Calculated properties

| formula | space group | system | method | remark | lowest zone-centre optic mode frequency (negative when imaginary) [cm^-1] |
|---|---|---|---|---|---|
| tetragonal CuZrF₆ (copper(II) hexafluorozirconate) | I4/m | - | rev-vdW-DF2 | - | -38.70 |
| trigonal SnGe₈Si₃ | P3m1 | - | GFN1-xTB (tight binding) | - | 26.17 |
| rhombohedral MnCoF₆ | R-3 | - | DFT-PBEsol | - | 134.0 |
| Y3Si2C2 | I4/mmm | on the lattice of U3Si2C2 | DFT (r2SCAN) | - | 96.76 |
| MgZnSe2 | P-6m2 | +3% uniaxial strain along [0001] | DFT-PBEsol | - | -125.8 |
| tetragonal CaFePdGe₂ | I-4m2 | - | DFT-PBEsol | not the ground state | 105.5 |
| hexagonal HgBeP | P6₃/mmc | - | optPBE-vdW | - | -84.32 |
| SrCo2Ga5 | Immm | - | PET-OMat-S (machine-learned potential) | - | 22.52 |
| orthorhombic CoPtNiSi₃ | Pmm2 | - | PET-OMat-S (machine-learned potential) | doubtful: it relaxed to a cell whose proportions differ from the given one's by over 8% | 94.95 |
| orthorhombic ScHOSe | Cmc2₁ | - | MACE-MPA-0+D3(BJ) (machine-learned potential) | - | 57.99 |
| BaLaFeSnO6 | Pc | - | DFT-PBEsol | not the ground state | 67.25 |
| orthorhombic Ti₅In₃ | Cmmm | - | hybrid DFT (HSE06) | - | 100.8 |
| tetragonal Co₂Ni₃Al₃ | P4/mmm | - | DFT (r2SCAN) | - | 120.7 |
| IrSF | P3m1 | - | rev-vdW-DF2 | - | 223.3 |
| monoclinic Cs₂LaYO₄ | P2/m | - | SevenNet-0+D3(BJ) (machine-learned potential) | - | 50.22 |
| rhombohedral CoPdSn₆ | R-3 | - | SevenNet-0 (machine-learned potential) | - | 34.18 |
| Pt2Al3 | P-3m1 | +2.4% uniaxial strain along [0001] | PET-OMat-S (machine-learned potential) | - | 102.3 |
| orthorhombic HgZn₃SeTe₃ | Amm2 | - | Stillinger-Weber (force field) | - | 54.45 |
| tetragonal U₂RhC₂ | I4/mmm | - | DFT (r2SCAN) | doubtful | 95.41 |
| rhombohedral Mg₂Hg₃S₂Te₃ | R3m | - | MACE-MPA-0 (machine-learned potential) | - | 16.99 |
| cubic W₇Ni | Im-3m | - | EAM (force field) | - | 108.2 |
| La4Li4SiGe3 | C2 | - | DFT-PBEsol | - | 19.05 |
| rhombohedral Hg₄ZnSeTe₄ | R3m | - | SevenNet-l3i5 (machine-learned potential) | - | 16.01 |
| SrCaCo8Sn4 | I422 | - | SevenNet-0 (machine-learned potential) | - | 46.86 |
| C6H4BrNO | P21 | at 1 GPa | rVV10 | - | 45.85 |
| tetragonal Rb₂TlLuCl₆ | P4/mmm | - | PET-OMat-S (machine-learned potential) | - | -86.56 |
| C10H4F3NO2S | P21/c | at 8 GPa | PET-OMat-S+D3(BJ) (machine-learned potential) | - | 15.34 |
| tetragonal Ta₃Ru₄Ti | I4/mmm | - | PET-OMat-S (machine-learned potential) | - | 88.49 |
| tetragonal Sc₂Rh₄Zn₂B | I4/mmm | - | DFT-PBEsol | - | 99.62 |
| triclinic C₃₂H₃₀O₈S₂ | P-1 | at p = 0.5 GPa | PET-OMAD-S+D3(BJ) (machine-learned potential) | - | 29.85 |
| monoclinic Bi₂RuTiO₆ | C2/m | - | MACE-MPA-0 (machine-learned potential) | - | -213.8 |
| tetragonal Hf₄Pd₅In | P4/mmm | - | SevenNet-l3i5 (machine-learned potential) | - | 21.56 |